HSE06 gives Mo at an interstitial site in ordered Mg0.5Zn0.5Se in P-4m2 (an ordered alloy, with the pure elements as reservoirs) (remark: a lower state may be missing; a hybrid suits this metal reservoir poorly; not checked against measurements) a formation energy at the VBM for charge state -1 of 7.65 eV.
r²SCAN predicts that an O atom (bonded to 2 In, 1 Ga and 1 Zn; 3.46 Å from the defect) at an O vacancy with one H 4.2 Å away (charge -1; as H on metal; the missing O was bonded to 2 In, 1 Ga and 1 Zn; the metals nearest to the vacant site are In at 1.6 Å, In at 2.0 Å, Zn at 2.2 Å, Ga at 3.3 Å and Ga at 3.4 Å) in amorphous InGaZnO4 (remark: such values missed their lab check; a learned potential made the glass; metals trap two of the electrons, and in HSE06 such forms are almost never as stable as charge +1) has a ¹⁷O quadrupolar coupling constant C_Q of -2.28 MHz and a quadrupolar asymmetry of 0.58.
transition-state theory on RPBE with rev-vdW-DF2's prefactor predicts that one adsorbed F atom on the bare (110) surface of RuAl (remark: the same calculation in r2SCAN+rVV10 missed its lab check on barriers; only a scale, as the barrier is under 3 kT) has a single-path hopping rate in the most favourable direction at 25 °C of 1.1e+12 s⁻¹, a single-path hopping rate in the most favourable direction at 100 °C of 1.3e+12 s⁻¹, a single-path hopping rate in the most favourable direction at 250 °C of 1.6e+12 s⁻¹ and a single-path hopping rate in the most favourable direction at 400 °C of 1.8e+12 s⁻¹.
r²SCAN-D4//ωB97X-D3(BJ) gives the gas-phase reaction of the acetylacetonate complex Ir(acac)(CO)2 with PH3 to form Ir(PH2)(CO)2 and enol acetylacetone (Hacac: acetylacetone (enol), acac: acetylacetonate) (remark: the same calculation in ωB97M-V missed its lab check on transition metals' reaction enthalpies) a reaction enthalpy ΔH_r (298 K) of 135.6 kJ mol⁻¹.
HSE06 ΔSCF on r²SCAN geometries predicts that Al on Sc's site next to F on O's site in cubic Sc2O3 in Ia-3 (charge -1, on the Sc site with 6 O at 2.12 Å, atom: Sc with 5 O at 2.06 to 2.31 Å and 1 F at 2.19 Å, 2.2 Å from the defect) (remark: such values missed their lab check, which had only other elements) has a scandium 2p core-electron binding energy minus its value at the same site in the defect-free lattice of -2.50 eV and a Sc 2p core-level shift with respect to the site-averaged pristine bulk value of -2.53 eV.
r²SCAN gives an O atom (bonded to 1 In and 2 Zn; 2.76 Å from the defect) at interstitial H (charge +1; as a hydroxyl; nearest metals Zn at 2.4 Å, Zn at 2.4 Å, Zn at 2.6 Å, Zn at 2.6 Å and In at 2.7 Å) in a-In-Zn-O (cation ratio In:Zn = 1:5) (remark: not checked against measurements; a learned potential made the glass; without the cell's charged background, about 0.2 eV higher per unit of positive charge; with the core hole its sign may differ) a ΔE_B(O 1s, initial state) with respect to the pristine-film O average of -0.36 eV and an initial-state O 1s core-level binding energy shift relative to the same atom in the defect-free structure of 0.06 eV.
r²SCAN on r²SCAN+rVV10 geometries predicts that a surface O atom (bonded to H and Zr, and to Al of the adsorbate; 0.2 Å above the adsorbate-free surface's top heavy atom) beside intact adsorbed AlMe2Cl on hydroxylated monoclinic ZrO2(-111) surface (4.5 bridging OH/nm²) (coverage 0.75 per nm²) (remark: partly dissociated, with a bond stretched by over 18%; a bond of the surface opens) has a ground-state q_Bader(O) of -1.46 e and a Bader charge on O in the core-hole state, including the charge of the hole of -0.89 e.
PBEsol ΔSCF on r²SCAN+rVV10 geometries predicts that a surface Si atom (bonded to 4 Si, and to Cl of the adsorbate; 0.1 Å above the adsorbate-free surface's top heavy atom) beside intact adsorbed HfCl4 on adsorbate-free Si(111) (2×2) surface with adatoms and rest atoms (coverage 0.65 per nm²) (remark: its lab check passed, but had no case like this; the real surface's full reconstruction is left out; partly dissociated, with a bond stretched by over 18%; at best metastable, as a reacted form is lower) has a Si 2p3/2 core ionization energy (relative to the vacuum level of the surface with no adsorbate, calibrated using one experimental peak) of 105.12 eV and an E_B(Si 2p3/2) − E_B(substrate Si 2p3/2) of 0.90 eV.
r²SCAN with HSE06 band edges predicts that In on the Al site in luzonite Ga0.75Al0.25As in P-43m (an ordered alloy) has an only stable charge state q of 0.00 e.
HSE06 ΔSCF on r²SCAN+rVV10 geometries gives a Si atom (in Cl5Si2; bonded to 3 Cl and Si) of the adsorbed product of the step O-H* + Si2Cl6 → O-Si(SiCl3)Cl2* + HCl (SiCl3 = trichlorosilyl) on AlN(10-10) with one OH on each surface Al atom and one H on each surface N atom (coverage 1.08 per nm²) (remark: not checked against measurements; the surface is metastable, as it has a lower form; the product may have lower forms) a Si 2p3/2 XPS chemical shift referenced to the Si atom bonded to Si and 3 Cl in the free Si2Cl6 molecule of -1.39 eV.
r²SCAN+rVV10//rev-vdW-DF2 predicts that Co(CO)4(ads) → Co(CO)3(ads) + CO(ads) on the Si-terminated (111) surface of CoSi2 at a N(CH3)2 precoverage of 2.7 nm⁻² (1.12 nm² cell) (remark: the same calculation in rev-vdW-DF2 missed its lab check on clean surfaces' barriers) has an activation energy (E_a) relative to the adsorbed reactant state of 0.37 eV and a saddle-point energy with respect to the gaseous reactant of -1.75 eV.
transition-state theory on ωB97M-V//r²SCAN+rVV10 with a CCSD(T) cluster correction gives the reaction O-Si(OEt)3* + H2O + H2O → O-Si(OH)(OEt)2* + EtOH + H2O (co-reactant's ligand exchange; following O-H* + Si(OEt)4 → O-Si(OEt)3* + EtOH; the grafted Si is bonded to one O of the surface) on hydroxylated α-cristobalite SiO2(101) with 4.9 single silanols per nm² (1.63 nm² cell) (remark: r2SCAN+rVV10 missed its lab check on barriers; a lower path may exist) a log10 of the surface reaction rate constant in s⁻¹, starting from the adsorbed state, at 100 °C of -9.6, a log10 of the surface reaction rate constant in s⁻¹, starting from the adsorbed state, at 200 °C of -5.2, a log10 of the surface reaction rate constant in s⁻¹, starting from the adsorbed state, at 300 °C of -2.3 and a log10 of the surface reaction rate constant in s⁻¹, starting from the adsorbed state, at 400 °C of -0.3.
r²SCAN+rVV10 on rev-vdW-DF2 geometries predicts that an ordered monolayer of the thiol C6H6S (R-SH → RS* + H*, R = phenyl, H* on a surface anion) on bare (101)-oriented anatase TiO2 substrate (remark: not checked against measurements; a small difference, which magnifies errors; at one density or more, not every molecule is bonded to the surface; at one density or more, protons moved, so the layer isn't quite the equation's product) has a grafting energy per additional molecule between grafting densities of 3.45 and 5.17 nm⁻² (negative = favourable) of -0.4 eV.
PBEsol+SOC + Landauer transport predicts that O solute at the fcc Ir Σ5 (001) twist boundary (substituting for Ir, 1.35 solute atoms per nm²) (remark: the same calculation in r2SCAN missed its lab check on pure metals' clean boundaries; may not be converged) has an increase in resistance-area product over the clean boundary of 0.069 fΩ m², an areal resistance of 0.681 fΩ m², a mean electron reflection probability of 56.7 % and a Landauer G/A of 0.8325 ×10¹⁵ S/m².
r²SCAN gives Li in an interstitial site at the Ga core of the perfect 60° dislocation in GaAs (gallium monoarsenide) in F-43m (Burgers vector 1/2⟨110⟩, line along ⟨110⟩, glide plane (111), core structure: glide set, with a 5/7 ring and a single period, one defect per 16.0 Å of line) a shortest interatomic distance to Li at the core in charge state +1 of 2.52 Å, a Löwdin charge on Li at the dislocation core in charge state +1 of 0.75 e, a core-centre distance of the minimum-energy site, charge +1 of 7.8 Å and an excess Voronoi volume, in the undecorated dislocation core, of the lowest-energy site for defect charge +1 of 5.3 %.
ωB97M-V/SMD//B3LYP-D4 gives the aqueous cleavage of the Si-N bond of Si(OSiH3)(NH2)2-NHSiH3 (a cluster model of silicon oxynitride) by HF2⁻ with NH4⁺ (3 further explicit waters, etchant at 1 mol/L, its parts already together, associative path) (remark: this method missed its lab check; probably overstates the barrier, as another protonated group would leave first; another path, with a much lower barrier, may be taken instead; ωB97M-V's Si-N barriers are far below those from measured etch rates) a Δ‡G at 25 °C (greatest increase from the reactants or any preceding local minimum) of 52.8 kJ mol⁻¹ and a per-bond log10 TST rate (rate in s⁻¹) for 1 M preassociated etchant at T = 25 °C of 3.5.